DFT results

DFT-PBEsol run on SnPb3GeSi [Cm] finished: atomic volume = 32.6 Å^3/atom
DFT (r2SCAN) run on Ca2Ag4Sn3Ge [Amm2] finished: atomic volume = 23.5 Å^3/atom